Computed values

rhombohedral AlInO3 [R-3] | DFT-PBEsol | static dielectric constant ε_0 12
trigonal NbWSe3Te [P3m1], biaxially strained by +3% in the (0001) plane, cell otherwise fixed | DFT (LDA) | D(E) averaged from about 0.2 eV below to about 0.2 eV above E_F 0.556 states/eV per atom
cubic Li2Bi [Fd-3m] | DFT-PBE | calculated band gap 0.0 eV
tetragonal KLaZr2O6 [P4/mmm], using the KLaTi2O6 cell parameters | MACE-MPA-0 (machine-learned potential) (remark: without LO-TO splitting) | top zone-centre optical mode 1026 cm⁻¹
trigonal HgBe3S2Se2 [P3m1] | DFT-PBEsol | bulk elastic modulus 75 GPa
rocksalt niobium carbide [Fm-3m] | DFT-PBE | D(E) averaged from about 0.2 eV below to about 0.2 eV above E_F 0.362 states/eV per atom | ⟨v_F⟩ 8.187 10⁵ m/s | VRH shear modulus G 201.5 GPa | polycrystalline Young's modulus (Hill) 494.3 GPa | C11 657.9 GPa | C12 123.1 GPa; vs observed: shear modulus = 200 GPa (cubic, 293 K), Young's modulus = 580 GPa, C11 = 620 GPa (rock salt, single crystal), C12 = 200 GPa (rock salt, single crystal)
monoclinic Al3P2As [Cm] | MACE-MPA-0 (machine-learned potential) | lowest optical phonon frequency at Γ (imaginary shown as negative) 83.58 cm⁻¹
trigonal Mg3Zn3TeS2Se3 [P31m] | DFT-PBE | volumetric mass density 3.864 g cm⁻³ | average distance from each atom to its closest neighbor 2.463 Å | lattice parameter along the a axis 7.163 Å | c-axis lattice parameter 6.747 Å | average distance from the Mg site to its 4 nearest neighbors 2.565 Å
monoclinic ordered Ga0.5Al1.5BP3 [Cm] | DFT-PBE | min. P–1NN distance 1.999 Å | longest P bond length in the first coordination shell 2.396 Å
Cu2ReBr6, sheet | DFT-PBEsol | largest atomic spin magnetic moment 1.975 μ_B
tetragonal Cs3TiF7 [P4/mbm] | DFT-PBE | lattice parameter along the a axis 8.664 Å | c-axis lattice parameter 6.361 Å | volumetric mass density 4.031 g cm⁻³ | average distance from each atom to its closest neighbor 2.329 Å | min. Ti–1NN distance 1.890 Å | longest Ti bond length in the first coordination shell 1.891 Å; vs observed: a = 8.473, c = 6.313 Å (K3SiF7 type)
hexagonal ordered Cd0.5Zn0.5Se [P63mc], biaxially strained by +3% in the (0001) plane, cell otherwise fixed | PET-OMat-S (machine-learned potential) | E_strained − E_unstrained 15.46 meV/atom | average in-plane stress (σ_xx + σ_yy)/2 (tensile > 0) 2.870 GPa
monoclinic InCuH2O2 [C2] | DFT-PBEsol | average distance from the In site to its 4 nearest neighbors 2.575 Å
SnGeS4 [I-4] | DFT-PBEsol | heat of formation -0.3 eV per atom
monoclinic LuScSi2O7 [C2], (001) biaxial strain, ε = +3% | DFT-PBEsol | volume per atom 12 Å³/atom
tetragonal ordered NiZnSb0.5As0.5 [P4mm], uniaxial [001] strain of -1.5% | optB88-vdW | D(E) averaged from about 0.2 eV below to about 0.2 eV above E_F 0.438 states/eV per atom
CdIn2Te4 [I-4], on the lattice of CdGa2Te4 | DFT (LDA) | electron band mass 0.09 m_e; vs observed: unstrained CdIn2Te4 (I-4): electron mass = 0.15 m_e (approximate, nearly independent of composition across the CdIn2Se4-CdIn2Te4 alloys, thermoelectric power)
rhombohedral Y3AlO6 [R3], (0001) biaxial strain, ε = +0.8% | DFT-PBEsol | strain along the (0001) plane normal -0.843 %
SnSrTi2O6 [Amm2] | TPSS | directionally averaged hole effective mass (harmonic mean) 1.525 m_e
SnGe2SeTe2 [P3m1] | DFT-PBEsol | lattice parameter along the a axis 4.170 Å | c-axis lattice parameter 10.43 Å | volumetric mass density 6.325 g cm⁻³ | average distance from each atom to its closest neighbor 2.841 Å | min. Te–1NN distance 2.840 Å | longest Te bond length in the first coordination shell 3.096 Å
HfTa3Cr2C6 [C2], spins alternating (001) planes | DFT-PBEsol | net spin moment 0.0 μB per atom
orthorhombic ordered InP0.75Sb0.25 [Amm2], uniaxial [010] strain of -1.2% | SevenNet-0 (machine-learned potential) | volume per atom 29 Å³/atom
trigonal neodymium oxytelluride [P-3m1] | MACE-MPA-0 (machine-learned potential) | VRH shear modulus G 42.20 GPa | polycrystalline Young's modulus (Hill) 107.2 GPa | C11 126.1 GPa | C12 52.90 GPa | C13 50.70 GPa | C33 141.9 GPa
HfTiSe4 [Cmmm], +1.5% uniaxial strain along [100] | DFT (LDA) | D(E) averaged from about 0.2 eV below to about 0.2 eV above E_F 0.160 states/eV per atom | E_strained − E_unstrained 2.515 meV/atom | σ (uniaxial, tension positive) 2.373 GPa
hexagonal ordered Sn0.5Ge0.5 [P63mc] | r2SCAN+SOC | density of states at the Fermi level 0.011 states/eV per atom
Co4AlSi [P-6m2] | DFT-PBE | heat of formation -0.2 eV per atom
tetragonal Ba3ZrTi2O9 [P4/mmm], (001) biaxial strain, ε = -0.5% | rigid-ion Morse (force field) | volume per atom 13 Å³/atom
orthorhombic NbTi2O6 [C222] | DFT-PBE (remark: doubtful: it includes the strain energy of another functional's geometry) | heat of formation -2.8 eV per atom
orthorhombic W2CrO9 [Cmmm] | DFT-r2SCAN | heat of formation -1.9 eV per atom
tetragonal ordered Sr0.5Ca0.5CuO2 [P4/mmm] | DFT-PBE | lattice parameter along the a axis 3.925 Å | c-axis lattice parameter 6.693 Å | volumetric mass density 5.133 g cm⁻³ | average distance from each atom to its closest neighbor 2.117 Å
hexagonal TaGeC2 [P63mc] | DFT (LDA) | bulk elastic modulus 188 GPa
trigonal manganese(II) iodide [P-3m1], under 6 GPa pressure | DFT (LDA) (remark: not the ground state) | volume per atom 27 Å³/atom